compound	space group	case	theory	result
As4 Ca1 Ga2 Sr2	No. 12	-3.6% equibiaxial strain in (001), other strain components zero	PBEsol	density of states within about 0.2 eV of the Fermi level 0.082 states/eV per atom; energy relative to the unstrained cell 25.15 meV/atom; mean in-plane stress, positive in tension -4.825 GPa
Sc3As2Se	P-3m1	+1.5% uniaxial strain along [11-20]	SCAN	density of states within about 0.2 eV of the Fermi level 0.279 states/eV per atom; energy relative to the unstrained cell 1.503 meV/atom; uniaxial stress, positive in tension 2.030 GPa